Calculated properties

Formula & Symmetry & Case & Theory & Result \\
\hline
SrAuPtSi$_2$ & I$\bar{4}$m2 & - & PBEsol & resistivity times mean free path, ρλ (in the basal plane) 12.70 10⁻¹⁶ Ω m²; resistivity times mean free path, ρλ (along c) 12.62 10⁻¹⁶ Ω m²; Poisson's ratio (Hill average) 0.313; longitudinal speed of sound in a polycrystal 4.217 km/s; transverse speed of sound in a polycrystal 2.200 km/s; elastic Debye temperature 276.0 K \\
TaRh$_2$Al & I4/mmm & - & optPBE-vdW & resistivity times mean free path, ρλ (in the basal plane) 22.81 10⁻¹⁶ Ω m²; resistivity times mean free path, ρλ (along c) 12.16 10⁻¹⁶ Ω m² \\
IrCu & R-3m & - & WC & resistivity times mean free path, ρλ (in the basal plane) 5.035 10⁻¹⁶ Ω m²; resistivity times mean free path, ρλ (along c) 5.965 10⁻¹⁶ Ω m² \\
YNbN2 & R-3m & - & r2SCAN & resistivity times mean free path, ρλ (in the basal plane) 9.088 10⁻¹⁶ Ω m²; resistivity times mean free path, ρλ (along c) 18.30 10⁻¹⁶ Ω m² \\
Ru$_5$Cu & P$\bar{6}$m2 & - & PBEsol & resistivity times mean free path, ρλ (in the basal plane) 4.957 10⁻¹⁶ Ω m²; resistivity times mean free path, ρλ (along c) 10.49 10⁻¹⁶ Ω m²; Poisson's ratio (Hill average) 0.281; longitudinal speed of sound in a polycrystal 6.471 km/s; transverse speed of sound in a polycrystal 3.570 km/s; elastic Debye temperature 501.9 K \\
RuGe$_2$ & I4/mcm & - & r2SCAN & resistivity times mean free path, ρλ (in the basal plane) 9.611 10⁻¹⁶ Ω m²; resistivity times mean free path, ρλ (along c) 10.72 10⁻¹⁶ Ω m² \\
HfZrMoAu & P4mm & - & r2SCAN & resistivity times mean free path, ρλ (in the basal plane) 11.04 10⁻¹⁶ Ω m²; resistivity times mean free path, ρλ (along c) 10.64 10⁻¹⁶ Ω m² \\
ordered CuIn$_{0.5}$Ga$_{0.5}$ & P4/mmm & on the lattice of Ir2InGa & r2SCAN & resistivity times mean free path, ρλ (in the basal plane) 8.601 10⁻¹⁶ Ω m²; resistivity times mean free path, ρλ (along c) 6.990 10⁻¹⁶ Ω m² \\